Compound; Space group; Case; Functional; Remark; Result; experiment
VTe; P4/nmm; -; r2SCAN+rVV10; -; net magnetization 0.00 Bohr magnetons per atom; -
WMoS8; Pc; (20-1) surface; r2SCAN+D4; may be polar; surface energy per unit area 0.58 J m⁻²; -
arsenic trifluoride (AsF₃); Pna2₁; -; r2SCAN+rVV10; -; atomic volume 15.0 A^3/atom; -
InZr₂SiN₅; P4/ncc; -; r²SCAN; -; "volumetric mass density 6.23 g/cm³; energy relative to the most stable decomposition products 175 meV atom⁻¹; cohesive energy 5.83 eV per atom"; -
TaAu3; Pm-3m; -; r2SCAN+rVV10; -; net magnetization 0.00 Bohr magnetons per atom; -
Mn₂CoZn(110) surface; P4₂/mnm; -; r²SCAN; -; surface energy per unit area 2.05 J m⁻²; -
AgScMoO₅; I4/mmm; -; r²SCAN; -; atomic volume 17.4 A^3/atom; -
strontium fluoride (SrF₂); Pnma; -; r2SCAN, harmonic; -; "lowest optical phonon frequency ω_opt(Γ) in r2SCAN (< 0 if imaginary) 60 1/cm; r2SCAN maximum zone-center phonon frequency without the nonanalytic correction 375 1/cm; r2SCAN frequency of the softest cell-doubling mode (imaginary shown as negative) 38 1/cm; frequency of the leading phonon instability in r²SCAN (negative, 0 if no mode is unstable) 0 1/cm; ω_max (r2SCAN) 427 1/cm; average phonon frequency (r2SCAN) 213 1/cm"; SrF2 (fluorite, Fm-3m): highest zone-centre phonon = 383 cm⁻¹ (300 K)